{"compound": "ZrAl2", "space_group": "P6/mmm, hexagonal", "method": "SevenNet-l3i5 (machine-learned potential)", "volume [Å³/atom]": 18}
{"compound": "ScSbSe", "space_group": "P4/nmm", "method": "hybrid DFT (HSE06)", "density of states within about 0.4 eV of the Fermi level [states/eV per atom]": 0.354}
{"compound": "Zn3S2Se", "space_group": "Immm, orthorhombic", "method": "MACE-MPA-0 (machine-learned potential)", "remark": "without LO-TO splitting", "highest zone-center phonon frequency [cm-1]": 237}
{"compound": "Mg2ZnS3", "space_group": "Cc, monoclinic", "system": "lattice fixed to that of Mg2ZnSe3", "method": "PET-OMat-S (machine-learned potential)", "lowest optical phonon at the zone centre (negative if imaginary) [cm⁻¹]": 81.50}
{"compound": "CoAsTe", "space_group": "Pmn2_1, orthorhombic", "method": "DFT-PBEsol", "remark": "without LO-TO splitting", "highest zone-center phonon frequency [cm-1]": 284}
{"compound": "SnRuGe", "space_group": "F-43m, cubic", "method": "AM05", "density of states within about 0.2 eV of the Fermi level [states/eV per atom]": 0.787, "mean Fermi velocity [10⁵ m/s]": 4.756, "shear modulus (Hill average) [GPa]": 14.34, "Young's modulus (Hill average) [GPa]": 41.51, "elastic constant C11 [GPa]": 158.5, "elastic constant C12 [GPa]": 119.4}
{"compound": "Rb2KPdF6", "space_group": "I4/m, tetragonal", "method": "PET-MAD-S 1.6 (machine-learned potential)", "elastic constant C44 [GPa]": 10.22, "Poisson's ratio (Hill average)": 0.330, "longitudinal speed of sound in a polycrystal [km/s]": 3.818, "transverse speed of sound in a polycrystal [km/s]": 1.924, "elastic Debye temperature [K]": 245.8}
{"compound": "NaY2AgSe4", "space_group": "P2/m, monoclinic", "system": "-1% [010] uniaxial strain", "method": "DFT (r2SCAN)", "lowest optical phonon at the zone centre (negative if imaginary) [cm⁻¹]": 24.01}
{"compound": "K3Zn2F7", "space_group": "I4/mmm", "system": "+2.4% biaxial strain in the (100) plane", "method": "DFT (r2SCAN)", "lattice constant c [Å]": 21.59, "density [g/cm³]": 3.542, "mean distance to the nearest neighbour [Å]": 2.214, "shortest distance from Zn to its first shell of neighbours [Å]": 1.995, "longest distance from Zn to its first shell of neighbours [Å]": 2.074, "strain normal to the (100) plane [%]": -1.473, "measured": "unstrained K3Zn2F7 (Sr3Ti2O7 type, I4/mmm): a = 4.063, c = 21.22 Å"}
{"compound": "rock-salt PbTe", "method": "hybrid DFT (HSE06)", "lattice constant a [Å]": 6.516, "density [g/cm³]": 8.036, "mean distance to the nearest neighbour [Å]": 3.258, "mean distance from Pb to its 6 nearest neighbours [Å]": 3.258, "measured": "a = 6.46 Å (cubic, 298 K), density = 8.16 g/cm³ (given as specific gravity)"}
{"compound": "Ti2InC", "space_group": "R3m, rhombohedral", "method": "DFT (r2SCAN)", "formation energy [eV/atom]": -0.8}
{"compound": "IrCo", "space_group": "Fddd, orthorhombic", "method": "DFT (r2SCAN)", "density of states within about 0.4 eV of the Fermi level [states/eV per atom]": 1.112, "spin polarisation near the Fermi level [%]": -23.24, "largest spin moment on one atom [μB]": 1.825}
{"compound": "CdHg4Se4Te", "space_group": "Imm2", "method": "r²SCAN+rVV10", "formation energy [eV/atom]": -0.3}
{"compound": "Cu2CaGeS4", "space_group": "I-42m, tetragonal", "method": "PBE0", "calculated smallest direct gap [eV]": 3.249}
{"compound": "LaYCuZn", "space_group": "P4mm", "method": "MACE-MPA-0 (machine-learned potential)", "shear modulus (Hill average) [GPa]": 25.72, "Young's modulus (Hill average) [GPa]": 66.62, "elastic constant C11 [GPa]": 76.31, "elastic constant C12 [GPa]": 37.62, "elastic constant C13 [GPa]": 43.06, "elastic constant C33 [GPa]": 91.14}
{"compound": "Ga4BP4Sb", "space_group": "R3m, rhombohedral", "system": "at p = 12 GPa", "method": "PET-OMAD-S (machine-learned potential)", "lowest optical phonon at the zone centre (negative if imaginary) [cm⁻¹]": 20.51}